Calculations on gaseous Ga(hfac)3 (from the crystal with space group P21/c, 4 formula units per primitive cell, hypothetical packing copied from the Cr analogue) with rev-vdW-DF2 yield a harmonic frequency of the softest vibrational mode of 7 cm-1.